At the GGA-PBEsol level, the (11-20) surface of La2FeCoO6 (R-3) (5.4 Å film) shows a surface energy of 1.01 J/m2. At the GGA-PBEsol level, the (010) surface of Fe5As (Cmmm) (11.8 Å film) shows a surface energy of 3.12 J/m2. At the GGA-PBEsol level, the (010) facet of TiPtSi₂ (Pmn2₁) (t_film = 16.7 Å) shows a surface energy of 1.77 J/m2. At the HSE06 hybrid DFT level, the (110) surface of TaFe (Pm-3m) (8.6 Å film) (remark: doubtful: it includes the strain energy of another functional's geometry) shows a surface energy of 2.83 J/m2.